DFT results

Cd5HgSe6 (space group P31m)
functional: PBEsol
computed band gap: 0.3 eV